First-principles data

formula	symmetry	case	functional	remark	result
Al2SbAs	P-4m2	Pb on Al's site, an ordered alloy	DD-RSH-CAM	this method missed its lab check	highest stable charge state 1 e
monoclinic hafnium dioxide	-	fluorine incorporated on the oxygen sublattice neighboring scandium incorporated on the hafnium sublattice (FO–ScHf), charge 0, on the O site with 3 Hf at 2.04 to 2.14 Å, atom: Hf with 6 O at 2.03 to 2.22 Å and 1 F at 2.13 Å, 2.1 Å from the defect	PBEsol ΔSCF on r²SCAN geometries	such values missed their lab check, which had only other elements; the frozen core may make Hf's shifts 10 to 20% too large	binding-energy shift of the Hf 4f photoemission peak from its position in the defect-free material 0.27 eV
one additional Ir atom in an amorphous SiO2 network carrying one OH group per six Si atoms	-	Fermi level at the middle of the band gap	HSE06 on r²SCAN geometries	not checked against measurements; the glass is a bond-switching model	most stable charge state 0.00 e
α-Al2O3	R-3c	F on O's site next to Y on Al's site, charge 0, spin 1/2, about C1 symmetry, nucleus: Al with 5 O at 1.78 to 2.11 Å, 2.73 Å from the atom with the most spin	r²SCAN on HSE06 geometries	this charge is never the stable one; the isotropic part lacks core polarization	isotropic hyperfine parameter a for ²⁷Al 718 MHz; ²⁷Al anisotropic hyperfine constant b (A∥ = a + 2b) 32.8 MHz
wurtzite GaN	P63mc	As on N's site next to Zn on Ga's site, charge +1, atom: Ga with 3 N at 1.91 to 1.94 Å and 1 As at 2.30 Å, 2.3 Å from the defect	PBEsol ΔSCF on r²SCAN geometries	such values missed their lab check, which had only other elements; the ground state's spin is unsure; less sure, as charge may have moved towards the hole	binding-energy shift of the Ga 2p photoemission peak from its position in the defect-free material 0.35 eV
amorphous gallium-zinc oxide (2:1 Ga:Zn)	-	O vacancy holding one H (charge 0; as H on metal; the missing O was bonded to 2 Ga and 1 Zn; nearest metals Zn at 1.9 Å, Ga at 2.0 Å, Ga at 2.5 Å, Ga at 2.7 Å and Ga at 3.2 Å)	DFT-HSE06	not checked against measurements; a learned potential made the glass	energy relative to the average of the two neighboring charge states (positive if this form is never stable) 1.53 eV
180° domain wall on the (21-30) plane in wurtzite CuBr	-	IDB* with kinks 2.5 u.c. apart, migration step = shift of the existing kinks, -3% biaxial strain ⊥ c	r²SCAN+rVV10	not checked against measurements; small changes of the gap are unreliable	theoretical bandgap energy (of a single domain, on the supercell's k-mesh) 0.95 eV; theoretical bandgap energy (with the walls, on the supercell's k-mesh) 0.94 eV; valence-band offset relative to a single domain -0.05 eV; conduction band edge energy referenced to the single-domain conduction band edge -0.06 eV
clean β-Si3N4(10-10) surface	-	C atom (bonded to 2 H, C and O) of intact adsorbed EtOH, θ = 0.76 nm⁻²	PBEsol ΔSCF on r²SCAN+rVV10 geometries	its lab check passed, but had no case like this; a bond of the surface opens; less sure, as electrons probably drifted into a level that the hole pulls down	C 1s binding energy (referenced to the vacuum level of the adsorbate-free surface, calibrated to one measured line) 293.84 eV
gaseous MoOCl(NEtMe)	-	name: chloro(ethylmethylamido)oxomolybdenum	CCSD(T)//ωB97X-D3(BJ)	not checked against measurements	negative-ion vertical detachment energy 1.42 eV
amorphous gallium-zinc oxide (1:5 Ga:Zn)	-	O atom (neighbours Ga at 1.83 Å (which has 4 O), Zn at 2.04 Å (4 O), Zn at 2.08 Å (4 O), Zn at 2.23 Å (5 O); 3.88 Å from the defect) at an O vacancy (charge +2; the missing O was bonded to 4 Zn; nearest metals Zn at 1.6 Å, Zn at 1.9 Å, Zn at 2.2 Å, Zn at 2.5 Å and Zn at 3.1 Å)	HSE06 on r²SCAN geometries	such values missed their lab check; a learned potential made the glass; includes a lasting rearrangement of the glass; the sign means little, as η is near 1	¹⁷O QCC (C_Q) 2.91 MHz; electric field gradient asymmetry parameter 0.93
palladium replacing one silicon atom 4.6 Å beneath the C54-phase TiSi2(131) surface terminated by silicon and titanium	-	axes chosen so that a < b < c	rev-vdW-DF2	-	signed vertical distance of Pd above the clean slab's top atoms -4.49 Å; shift of Pd from its lattice site 0.09 Å; distance from the palladium atom to its nearest silicon neighbor 2.53 Å; distance from the palladium atom to its nearest titanium neighbor 2.63 Å; Bader effective charge of Pd -0.90 e; maximum displacement of the host atoms 0.13 Å
short-circuited metal-insulator-metal stack (metal: Pt(111), insulator: wurtzite Al0.67Sc0.33N(0001))	-	8 cation planes thick, ordered alloy with zigzag chains of the rarer cation, fcc Pt strained to fit the film, abrupt single-domain model, with Ta in place of the metal of the electrode's first plane at its top interface, at the bottom electrode	r²SCAN+rVV10	this method missed its lab check; an electrode reconstructed; includes any change in the interface's bonding	Δφ_Bn on switching P from pointing toward the electrode to pointing away from it -0.39 eV; effective screening length of the electrodes -0.016 Å
zincblende zinc(II) sulfide	-	tungsten incorporated on the zinc sublattice (WZn)	DFT-r2SCAN	-	nearest-neighbour W–S distance, charge state +2 2.31 Å; W off-site displacement, q = +2 0.04 Å; nearest-neighbour W–S distance, charge state 0 2.34 Å; W off-site displacement, q = 0 0.01 Å
solid Fe(C5H4Cl)2 (C5H4Cl has SMILES Clc1cc[cH-]c1)	-	molecular crystal, space group C2/c, 2 formula units per primitive cell	rev-vdW-DF2	-	average Fe-C bond distance 2.035 Å; intermolecular d_min(Cl···H) 2.84 Å; intermolecular d_min(Cl···C) 3.53 Å; shortest C···C contact between neighboring molecules 3.51 Å; intermolecular d_min(Fe···C) 4.39 Å
chlorine-covered α-cristobalite SiO2(101) at 4.9 Cl atoms/nm²	-	etch step (*O)SiCl3 + Cl2(g) → *OCl + SiCl4(g) (Cl2 breaking the last Si-O back bond; once the site has reacted with 2 HCl), 1.63 nm² surface cell	r²SCAN+rVV10	-	outward dipole difference per cell, μ_final − μ_initial, between the surfaces after and before the step, with any gaseous product desorbed -0.01 e Å
SrF2(111)	-	reaction Sr(py)2* + 2 F* → Sr vacancy + SrF2(py)2(g) (py = pyridine) at a top Sr atom (originally bonded to 7 F), 1.29 nm² surface cell	HSE06-D3(BJ)//r²SCAN+rVV10	not checked against measurements; a state may be metastable; crowded by its periodic images	energy cost of releasing the etch product from the surface into the gas phase 5.90 eV
interstitial hydrogen (H) at the metastable coincident interface between Ta-terminated WC-type TaN(0001) and Al-terminated θ-CuAl2(001)	-	solute coverage 1 atom per 1.08 nm², 3:15 coincidence cell, 15° rotation, TaN strained 0.1% and -3.7%	DFT-PBEsol	the same calculation in r2SCAN missed its lab check; an idealized interface, with no sites tried inside the TaN; the clean interface may be only metastable; the fracture surfaces are metastable; the conductor would break within itself first	change in ideal work of separation per segregant atom, Rice-Wang thermodynamic model, segregant on the CuAl2 fracture surface (negative if embrittling) -0.25 eV
amorphous gallium-zinc oxide (5:1 Ga:Zn)	-	mean spectrum of 8 random O atoms, defect-free quenched configuration #3, spectral broadening 1 eV, measured ZnO peak used as the energy calibration standard	LAK with a full core hole on r²SCAN geometries	not checked against measurements; a learned potential made the glass	σ_abs at the only O K-edge peak 1.06 Mb
argutite (germanium oxide)	-	technetium incorporated on the germanium sublattice (TcGe), total magnetic moment 2 μB for q = +1 and 3 μB for q = 0	HISS	such values missed their lab check	photoluminescence linewidth at 0 K for recombination of a conduction-band electron with the defect in charge state +1 0.66 eV
In2O3(111) (bixbyite, clean surface)	-	O atom (bonded to H and C, and to In of the surface; donating an H bond to O) of intact adsorbed acetylacetone (enol), θ = 0.56 nm⁻²	r²SCAN ΔSCF on r²SCAN+rVV10 geometries	at best metastable, as a reacted form is lower	O 1s binding energy (referenced to the vacuum level of the adsorbate-free surface, calibrated to one measured line) 537.36 eV; ΔE_B(O 1s) relative to the substrate line 2.42 eV; initial-state O 1s chemical shift referenced to the substrate signal 1.05 eV; core-hole screening contribution to the O 1s BE shift relative to the substrate signal 1.37 eV
the reaction SiH2I2* → SiHI2* + H* on Co/Si-terminated CoSi(100) precovered with 3.4 CO per nm²	-	1.17 nm² cell	RPBE//rev-vdW-DF2	not checked against measurements; an adsorbed state may be short-lived	reaction energy E_rxn, non-interacting separate adsorbates -0.02 eV
aluminium (Al)	Fm-3m, cubic	interstitial H paired with Mo substituting for Al, cell with 108 lattice sites, defect–defect distance 3.40 Å, 2 bridging host atoms, H 4-fold coordinated to Al	PBEsol on rescaled r²SCAN geometries	not checked against measurements	binding energy of the complex (positive if association is favoured) 0.079 eV
4H-SiC(0001), with one OH on each top Si atom	-	recoil ejection of H from the surface, outermost H atom with 1 H-O bond to the surface, recoil along the outward surface normal, 0.98 nm² cell, 0 K	DFT-r2SCAN	on a coarse k-mesh that may miss the band edges	theoretical bandgap (E_g) of the slab model before recoil momentum is imparted 3.10 eV
polar orthorhombic (Pca21) Hf0.5Zr0.5O2 with Mg on 6.25% of the cation sites and compensating vacancies on 3.12% of the O sites	-	(111) film at -2% biaxial strain, one quasi-random Hf15Zr15Mg2O62 cell, single domain, axis 1 the long one and 3 along the polarization as counted from fluorite	r²SCAN+rVV10	not checked against measurements	piezoelectric constant e33 -1.24 C/m2; piezoelectric constant e31 -0.35 C/m2; piezoelectric constant e32 -1.29 C/m2; piezoelectric constant e15 0.02 C/m2; piezoelectric constant e24 0.75 C/m2